Simulation summary

HSE06 gives a neutral manganese monovacancy (site 1 of 2) in Mn₂CrGeS₆ (R3, rhombohedral) (vs. pure elements, 30 atoms/cell) (remark: doubtful: it includes the strain energy of another functional's geometry) an E_form of 2.8 eV.

r²SCAN gives a neutral boron monovacancy (site 1 of 3) in AlB₃P₄ (R3m, rhombohedral) (vs. pure elements, 32 atoms/cell) an E_form of 3.2 eV.

PBEsol gives a neutral Ga-on-Ru antisite in TaMnRuGa (F-43m) (32-atom cell, from the pure elements) an E_form of 1.6 eV.

PBEsol gives a neutral As vacancy (site 2 of 4) in Ga6NPAs4 (Cm) (36-atom cell, from the pure elements) an E_form of 2.2 eV.

PBEsol predicts that a neutral Cu vacancy (site 3 of 3) in Rh3Cu5 (R-3m) (32-atom cell, Rh-rich) has an E_form of 1.5 eV.

MACE-MPA-0 (machine-learned potential) predicts that neutral silicon on the titanium site in TiSiO₄ (F4̄3m, cubic) (vs. pure elements, 24 atoms/cell) has an E_form of 1.1 eV.

MACE-MPA-0+D3(BJ) (machine-learned potential) gives a neutral iodine monovacancy (site 3 of 4) in BiI (P1̄, triclinic) (32-atom supercell, Bi-rich conditions) an E_form of 1.1 eV.

r2SCAN+SOC gives a neutral B interstitial in Zr2Ti3N5 (Immm) (50-atom cell, from the pure elements) (remark: doubtful: it includes the strain energy of another functional's geometry) an E_form of 3.8 eV.